| Compound | Space group | Theory | Remark | Result | experiment |
|---|---|---|---|---|---|
| Si2Ge3C7 | Cm | PET-MAD-S 1.6 (machine-learned potential) | - | shear modulus (Hill average) 68.42 GPa; Young's modulus (Hill average) 173.8 GPa; highest zone-centre vibration of the computed cell 1553 cm⁻¹; Poisson's ratio (Hill average) 0.270; longitudinal speed of sound in a polycrystal 7.156 km/s; transverse speed of sound in a polycrystal 4.016 km/s | - |
| SrZn2AsSb | P3m1 | MACE-MPA-0 (machine-learned potential) | - | shear modulus (Hill average) 18.37 GPa; Young's modulus (Hill average) 48.83 GPa; elastic constant C11 83.53 GPa; elastic constant C12 30.80 GPa; elastic constant C13 31.21 GPa; elastic constant C33 74.53 GPa | - |
| FeCoPt2 | Cmmm | EAM (force field) | - | shear modulus (Hill average) 61.41 GPa; Young's modulus (Hill average) 168.8 GPa; Poisson's ratio (Hill average) 0.374 | - |
| ZrSnS4 | P2/m | PBE+D3(BJ) | doubtful | shear modulus (Hill average) 20.51 GPa; Young's modulus (Hill average) 51.58 GPa; Poisson's ratio (Hill average) 0.258 | - |
| Sc4In4AlGaN10 | Pm | GGA-PBEsol | - | shear modulus (Hill average) 112.0 GPa; Young's modulus (Hill average) 283.6 GPa; highest zone-centre vibration of the computed cell 633.6 cm⁻¹; energy of mixing from Sc2In2AlN5 and Sc2In2GaN5 in the R3m structure 0.727 meV/atom; hole mass (harmonic mean over directions) 0.732 m_e | - |
| Sc7InN8 | C2/m | SevenNet-0 (machine-learned potential) | - | shear modulus (Hill average) 99.29 GPa; Young's modulus (Hill average) 253.5 GPa | - |
| chalcopyrite CdSiAs2 | - | PET-MAD-S 1.6+D3(BJ) (machine-learned potential) | - | shear modulus (Hill average) 34.22 GPa; Young's modulus (Hill average) 87.71 GPa; elastic constant C11 102.3 GPa; elastic constant C12 51.32 GPa; elastic constant C13 52.92 GPa; elastic constant C33 85.24 GPa | - |
| Pt3Au2Cu | C2/m | EAM (force field) | - | shear modulus (Hill average) 48.16 GPa; Young's modulus (Hill average) 134.8 GPa | - |
| InGaSe2 | P-3m1 | DFT-LDA | - | shear modulus (Hill average) 16.13 GPa; Young's modulus (Hill average) 41.04 GPa; elastic constant C11 83.19 GPa; elastic constant C12 25.23 GPa; elastic constant C13 11.76 GPa | - |
| GeSi9 | I-4m2 | GFN1-xTB (tight binding) | - | shear modulus (Hill average) 45.13 GPa; Young's modulus (Hill average) 114.7 GPa; elastic constant C11 151.0 GPa; elastic constant C12 37.83 GPa | - |
| Ge2SeTe | Cm | SevenNet-l3i5 (machine-learned potential) | - | shear modulus (Hill average) 14.71 GPa; Young's modulus (Hill average) 38.02 GPa; Poisson's ratio (Hill average) 0.292 | - |
| Sn2GeSe6 | C2/m | MACE-MPA-0+D3(BJ) (machine-learned potential) | - | shear modulus (Hill average) 14.40 GPa; Young's modulus (Hill average) 36.56 GPa; Poisson's ratio (Hill average) 0.270 | - |
| Cd2TiSnO6 | R3 | BLYP | - | shear modulus (Hill average) 42.82 GPa; Young's modulus (Hill average) 115.8 GPa; highest zone-centre vibration of the computed cell 611.3 cm⁻¹; energy of mixing from CdSnO3 and CdTiO3 in the R-3 structure 27.88 meV/atom; Poisson's ratio (Hill average) 0.352; longitudinal speed of sound in a polycrystal 5.568 km/s | - |
| Sb2STe2 | P2_1/m | PET-MAD-S 1.6 (machine-learned potential) | - | shear modulus (Hill average) 12.18 GPa; Young's modulus (Hill average) 30.47 GPa; highest zone-centre vibration of the computed cell 250.7 cm⁻¹; Poisson's ratio (Hill average) 0.251; longitudinal speed of sound in a polycrystal 2.579 km/s; transverse speed of sound in a polycrystal 1.488 km/s | - |
| Ti2MnFe9N3 | P-3m1 | MACE-MPA-0 (machine-learned potential) | - | shear modulus (Hill average) 83.99 GPa; Young's modulus (Hill average) 219.7 GPa; highest zone-centre vibration of the computed cell 487.1 cm⁻¹; energy of mixing from MnFe3N and TiFe3N in the Pm-3m structure 2.885 meV/atom | - |
| ZnO | F-43m | MACE-MPA-0 (machine-learned potential) | - | shear modulus (Hill average) 41.40 GPa; Young's modulus (Hill average) 112.2 GPa; elastic constant C11 157.8 GPa; elastic constant C12 115.2 GPa; elastic constant C44 64.55 GPa; Poisson's ratio (Hill average) 0.355 | ZnO (P63mc): Young's modulus 125 GPa (polycrystal, 298 K), Poisson's ratio 0.348 (ceramic, 298 K, 1.8% porosity); ZnO (wurtzite, P63mc): shear modulus 46 GPa (Voigt average from measured single-crystal stiffnesses) |